## CsBiSSe (R3m)
MACE-MPA-0 (machine-learned potential) results
volume: 33.5 Å³ per atom

## Ti<sub>6</sub>Al<sub>2</sub>O (P-3m1)
DFT-r2SCAN results
volume: 15.0 Å³ per atom

## Sc<sub>2</sub>NiIn<sub>2</sub>Sn<sub>4</sub> (Cmmm)
DFT-r2SCAN results
volume: 22.2 Å³ per atom

## D019 Co3Pt (P63/mmc)
r2SCAN+rVV10 results
volume: 11.9 Å³ per atom